compound & symmetry & experimental value & functional & theoretical band gap [eV] \\
\hline
triclinic K$_4$S$_5$Tl$_2$ & P$\bar{1}$ & - & r2SCAN+rVV10 & 1.75 \\
BaIr2Si2 & P21/c & - & r2SCAN meta-GGA & 0.00 \\
tetragonal Hf$_4$In$_3$V & P4/mmm & - & r2SCAN meta-GGA & 0.00 \\
CsCuMnCl5 & C2/c & - & HSE06 hybrid DFT & 1.37 \\
hexagonal BaNbO$_3$ & P6$_3$/mmc & - & HSE06 hybrid DFT & 0.86 \\
orthorhombic CaZn$_2$TcN$_4$ & Pmn2$_1$ & - & HSE06 hybrid DFT & 1.44 \\
GdHAt2 & P63/mmc & - & HSE06 hybrid DFT & 3.25 \\
rhombohedral barium iridium trioxide (BaIrO$_3$) & R$\bar{3}$m & BaIrO3 (9R, C2/m): optical gap 0.15 eV (single crystal, approximate, gap opening below the 180 K magnetic transition) & HSE06 hybrid DFT & 0.00 \\
C20H28N6O6S2 & P-1 & - & r2SCAN+rVV10 & 3.12 \\
Sr2GeTe4 & Ama2 & - & HSE06 hybrid DFT & 1.18 \\
orthorhombic AlSi$_3$Sr$_2$ & Imm2 & - & r2SCAN meta-GGA & 0.00 \\
monoclinic Rb$_2$S$_2$SeSi & C2/m & - & HSE06 hybrid DFT & 3.51 \\